With PBE, we obtain for a 2D sheet of lithium tetrabromogallate an average nearest-neighbor distance of 2.579 Å, a thickness between the outermost atoms of 3.024 Å, a lattice parameter along the a axis of 3.831 Å, a b of 6.633 Å and an avg. NN distance at the Li site (6 neighbors) of 2.721 Å.
Calculations on HfMn6Sn6 in P6/mmm (+1.5% uniaxial strain along [0001], other dimensions held) with PBEsol yield an average nearest-neighbor distance of 2.709 Å, a shortest Mn–neighbor distance in the first coordination shell of 2.658 Å and a maximum first-shell bond length around manganese of 2.752 Å.
With PBEsol, we obtain for Zn$_{2}$CdS$_{2}$Se in P3m1 (lattice parameters set to MgZn$_{2}$S$_{2}$Se values) an average nearest-neighbor distance of 2.340 Å and an avg. NN distance at the Cd site (4 neighbors) of 2.495 Å.
With LDA, we obtain for AlGa$_{2}$N$_{3}$ in P3m1 (uniaxial strain ∥ [11$\bar{2}$0]: +3%, transverse dimensions constant) an average nearest-neighbor distance of 1.915 Å, a shortest Al–neighbor distance in the first coordination shell of 1.887 Å and a maximum first-shell bond length around aluminum of 1.931 Å.
With PBEsol, we obtain for a 2D sheet of lead(II) selenite (+1.5% equibiaxial in-plane strain) an average nearest-neighbor distance of 1.832 Å, a thickness between the outermost atoms of 2.510 Å, a shortest Se–neighbor distance in the first coordination shell of 1.678 Å and a maximum first-shell bond length around selenium of 1.746 Å.
With PBEsol, we obtain for a 2D sheet of boron antimonide an average nearest-neighbor distance of 2.137 Å, a thickness between the outermost atoms of 0.000 Å, a lattice parameter along the a axis of 3.702 Å and an avg. NN distance at the Sb site (3 neighbors) of 2.137 Å.
With PBE, we obtain for L12 scandium trialuminide in Pm$\bar{3}$m (lattice parameters set to ScGa$_{3}$ values) an average nearest-neighbor distance of 2.916 Å and an avg. NN distance at the Al site (12 neighbors) of 2.916 Å.
With PBE, we obtain for Pd$_{3}$Pt$_{3}$Fe$_{2}$ in P4mm ((001) biaxial strain, ε$_{∥}$ = -2.25%, ε$_{⊥}$ = 0) an average nearest-neighbor distance of 2.694 Å, a shortest Pd–neighbor distance in the first coordination shell of 2.694 Å and a maximum first-shell bond length around palladium of 2.730 Å.
Calculations on germanium(II) sulfide in Pnma (lattice parameters set to GeSe values) with rev-vdW-DF2 yield an average nearest-neighbor distance of 2.442 Å and an avg. NN distance at the S site (3 neighbors) of 2.499 Å.
Calculations on A15 Mo3Pt in Pm-3n (-2.4% uniaxial strain along [111], other dimensions held) with PBEsol yield an average nearest-neighbor distance of 2.531 Å, a shortest Mo–neighbor distance in the first coordination shell of 2.460 Å and a maximum first-shell bond length around molybdenum of 3.069 Å.
With PBEsol, we obtain for NiO in P42/mnm (on the lattice of ZnO) an average nearest-neighbor distance of 1.954 Å and an avg. NN distance at the Ni site (4 neighbors) of 1.975 Å.
Calculations on HfN in Fm-3m (on the lattice of InN) with PBEsol yield an average nearest-neighbor distance of 2.325 Å and an avg. NN distance at the Hf site (6 neighbors) of 2.325 Å.
Calculations on strontium zirconium oxide in Cm (lattice parameters set to CaZrO$_{3}$ values) with PBE yield an average nearest-neighbor distance of 2.099 Å and an avg. NN distance at the Sr site (7 neighbors) of 2.510 Å.
Calculations on MoHfN$_{2}$ in P3m1 (lattice parameters set to TiMoN$_{2}$ values) with PBE yield an average nearest-neighbor distance of 2.143 Å and an avg. NN distance at the Hf site (6 neighbors) of 2.200 Å.
With PBE, we obtain for rutile-type iridium(IV) oxide ((110) biaxial strain, ε$_{∥}$ = +1.5%, ε$_{⊥}$ = 0) an average nearest-neighbor distance of 1.995 Å, a shortest O–neighbor distance in the first coordination shell of 1.981 Å and a maximum first-shell bond length around oxygen of 2.036 Å.
Calculations on a 2D sheet of ScAsSe$_{2}$Te (lattice parameters set to ScSbSe$_{2}$Te values) with PBE yield an average nearest-neighbor distance of 2.780 Å, a thickness between the outermost atoms of 6.366 Å and an avg. NN distance at the As site (6 neighbors) of 2.812 Å.
With PBE+D3(BJ), we obtain for W4S5Se3 in P3m1 (-3% biaxial strain in the (0001) plane, other dimensions held) an average nearest-neighbor distance of 2.423 Å, a shortest W–neighbor distance in the first coordination shell of 2.390 Å and a maximum first-shell bond length around tungsten of 2.514 Å.
With PBE, we obtain for Bi$_{2}$NdLa in R$\bar{3}$m ((0001) biaxial strain, ε$_{∥}$ = +3%, ε$_{⊥}$ = 0) an average nearest-neighbor distance of 3.369 Å, a shortest La–neighbor distance in the first coordination shell of 3.388 Å and a maximum first-shell bond length around lanthanum of 3.388 Å.
With PBEsol, we obtain for EuGeN2 in P3m1 (+2% biaxial strain in the (0001) plane, other dimensions held) an average nearest-neighbor distance of 2.007 Å, a shortest Eu–neighbor distance in the first coordination shell of 2.273 Å and a maximum first-shell bond length around europium of 2.519 Å.
Calculations on RuCoSn2 in P21 (+1% biaxial strain in the (010) plane, other dimensions held) with PBE yield an average nearest-neighbor distance of 2.653 Å, a shortest Ru–neighbor distance in the first coordination shell of 2.666 Å and a maximum first-shell bond length around ruthenium of 3.227 Å.
With r2SCAN, we obtain for Hg$_{2}$BaPAs in P4mm (lattice parameters set to BaSn$_{2}$PAs values) an average nearest-neighbor distance of 2.847 Å and an avg. NN distance at the Hg site (4 neighbors) of 2.844 Å.
Calculations on ordered Sc$_{0.5}$Ga$_{0.5}$BN$_{2}$ in Amm2 (uniaxial strain ∥ [010]: +1%, transverse dimensions constant) with PBEsol yield an average nearest-neighbor distance of 1.723 Å, a shortest B–neighbor distance in the first coordination shell of 1.595 Å and a maximum first-shell bond length around boron of 1.721 Å.
Calculations on a sheet of Sn3Se5S (+1% biaxial strain in its plane) with PBE yield an average nearest-neighbor distance of 2.693 Å, a thickness between the outermost atoms of 3.179 Å, a shortest Se–neighbor distance in the first coordination shell of 2.735 Å and a maximum first-shell bond length around selenium of 2.757 Å.
Calculations on SnGe2SiO8 in Cmmm (-1.5% uniaxial strain along [100], other dimensions held) with PBEsol yield an average nearest-neighbor distance of 1.851 Å, a shortest Si–neighbor distance in the first coordination shell of 1.770 Å and a maximum first-shell bond length around silicon of 1.879 Å.